{"formula": "TiHfSi", "sg": "No. 189", "case": "(101̄0) facet, thickness t = 6.0 Å", "xc": "DFT-HSE06", "theoretical band gap Eg [eV]": 0.0}
{"formula": "Al₃InP₃As", "sg": "No. 8", "case": "(010) facet, thickness t = 7.9 Å", "xc": "N12-SX", "theoretical direct gap Eg,dir [eV]": 2.286}